| Crystal | Symmetry | Method | Enthalpy of formation [eV atom⁻¹] |
|---|---|---|---|
| Ag₂GeS₂Te | No. 44 | r2SCAN | -0.2 |
| LiAuF2 | R-3m | SevenNet-0 (machine-learned potential) | -1.8 |